| Compound | Functional | Result |
|---|---|---|
| O/Rh(1 ML)/Ru/Os(0001) (ε = +3%) | r2SCAN (our DFT code, free layers: 3, k points: 12, layers: 6) | O adatom adsorption energy (1/4 ML) -2.34 eV; work-function change Δφ at 1/4 monolayer 0.25 eV |
| -0.5%-strained Tc(1 ML)/Au(111) surface with adsorbed oxygen | HSE06 (our DFT code, free layers: 2, k points: 12, layers: 4) | O adatom adsorption energy (1/4 ML) -4.53 eV; E_ads(O) from 1/4 to 1/2 ML -4.15 eV; work-function change Δφ at 1/4 monolayer -0.48 eV |
| Σ3(112) grain boundary in W with S at interstitial site 1 | r²SCAN | volume expansion per unit boundary area 1.12 Å; specific grain boundary resistance 2.147 fΩ m² |
| oxygen on Cu_ML/Ru/Rh(111) | BEEF-vdW (VASP, free layers: 2, k points: 12, layers: 4) | O adatom adsorption energy (1/4 ML) -1.80 eV |
| wide sample 10 of the Si/amorphous Ti0.50Si0.50 junction with Si replaced by In at site 10 of the film (coordination shell of 4 Ti and 3 Si) | HSE06 (VASP, unrelaxed, spin orbit: False) | segregation energy with respect to a bulk site -1.91 eV; electron injection barrier shift 0.009 eV |
| O-doped Ru (10-11) grain boundary (dopant at interstitial position 1, cell enlarged 2-fold) | r2SCAN (our DFT code, on a learned potential's structure, mesh ang: 32) | segregation energy normalized by the number of defects -0.73 eV |
| Σ13(510) GB of Mo (one V_Mo each at the loosely and tightly packed sites) | r²SCAN | segregation energy normalized by the number of defects -3.00 eV; GB energy 1.999 J m⁻²; volume expansion per unit boundary area 0.226 Å; specific grain boundary resistance 0.584 fΩ m² |
| sample 2 of Si0.5Ge0.5 contacted by amorphous Ti0.33(Si,Ge)0.67 with the Si atom at site 1 of plane 1 (adjacent to 2 Ge and 2 Si) replaced by Sb | HSE06 + spin-orbit coupling | segregation energy with respect to a bulk site -1.03 eV; electron injection barrier shift -0.299 eV |
| insertion of Ga(CH3) into the H3C–GeH3 bond | CCSD(T) at the basis limit | insertion barrier height 144.12 kJ/mol; ΔE of reaction -93.87 kJ/mol |
| boron dopant on germanium site 5 (surrounded by 2 Ti, 2 Ge and 2 Si) in an amorphous Ti0.50(Si,Ge)0.50 contact layer on Si0.5Ge0.5 (wide sample 9) | r2SCAN (VASP, relaxed, cutoff ev: 450, datasets: semicore) | segregation energy with respect to a bulk site 0.06 eV; electron injection barrier shift 0.014 eV; volume expansion caused by the dopant -12.1 Å^3 |
| -3%-strained Ir(1 ML)/Pd(111) surface with adsorbed oxygen | RPA (VASP) | O adatom adsorption energy (1/4 ML) -1.76 eV; E_ads(O) from 1/4 to 1/2 ML -1.36 eV |
| Σ11(332) grain boundary in Mo with substitutional O at the loose site and substitutional S at the tight site | r2SCAN (VASP, on a learned potential's structure, cutoff ev: 450, grain ang: 14, mesh ang: 45, relaxed ang: 10, semicore: True) | segregation energy normalized by the number of defects -1.70 eV |
| Co Σ17(223) boundary (N in interstitial void no. 1) | r2SCAN (our DFT code, lead ang: 30) | specific grain boundary resistance 0.915 fΩ m² |
| arsenic impurity occupying silicon site 3 in plane 4, surrounded by 4 Si, at an amorphous Ti0.50Si0.50 contact on silicon (sample 7) | r²SCAN | volume expansion caused by the dopant 2.26 Å^3; post-dopant-removal residual energy 0.0012 eV; unrecovered volume change after removing the dopant (magnitude) 0.011 Å^3 |
| O on Sc(0001) under -2% strain | the mean of r2SCAN and BEEF-vdW | O adatom adsorption energy (1/4 ML) -6.39 eV; E_ads(O) from 1/4 to 1/2 ML -6.39 eV; differential adsorption energy of oxygen on going from 1/2 to 1 monolayer -6.41 eV; work-function change Δφ at 1/4 monolayer 0.04 eV; ν⊥(O) at 1/4 ML 312 cm⁻¹; swap energy of the two topmost layers of the oxygen-covered surface 0.00 eV per atom |
| grain boundary on the (11-22) plane in Ru | r2SCAN (our DFT code, on a learned potential's structure) | specific grain boundary resistance 0.384 fΩ m² |
| Σ7 (123) CSL boundary in rhodium with solute F in interstitial void 1 | r²SCAN | segregation energy normalized by the number of defects -1.68 eV; volume expansion per unit boundary area 0.654 Å |
| As for Si in plane 3 (site 2, with 2 Ge and 2 Si as neighbours) at a contact of amorphous Ti0.50(Si,Ge)0.50 on Si0.5Ge0.5, wide sample 10 | r²SCAN | volume expansion caused by the dopant 3.11 Å^3; post-dopant-removal residual energy 0.00035 eV; unrecovered volume change after removing the dopant (magnitude) 0.091 Å^3 |
| a Σ5(210) grain boundary in Rh with O in hole 1 | r2SCAN (VASP, on a learned potential's structure, cutoff ev: 450, mesh ang: 32, semicore: True) | segregation energy normalized by the number of defects -1.47 eV |
| (21-30) ruthenium grain boundary (form 2) containing an interstitial carbon impurity at position 1 | r²SCAN | segregation energy normalized by the number of defects -1.39 eV; GB energy 1.19 J m⁻²; volume expansion per unit boundary area 0.412 Å; specific grain boundary resistance 1.051 fΩ m² |
| P_Si at the a-Ti0.50Si0.50/Si contact (sample 7, plane 2, site 2, neighbours: 1 Ti, 4 Si) | a tunnelling model on HSE06 + spin-orbit coupling | log₁₀(ρc in Ω·cm²) -9.18 |
| chemisorbed oxygen on Os(0001) dosed at 400 K with 30 L of O2 | the mean of r2SCAN and BEEF-vdW | differential adsorption energy of atomic oxygen at the coverage reached -1.77 eV; average oxygen chemisorption energy -2.25 eV |
| a Σ9(114) grain boundary in W with its roomy atom taken out | PET-MAD (a learned potential) | segregation energy normalized by the number of defects -3.16 eV; volume expansion per unit boundary area 0.329 Å |
| Σ13(134) W grain boundary with S substituted at the loose site and P at the tight site | r²SCAN | segregation energy normalized by the number of defects -2.02 eV; GB energy 0 J m⁻²; volume expansion per unit boundary area 1.15 Å; specific grain boundary resistance 1.657 fΩ m² |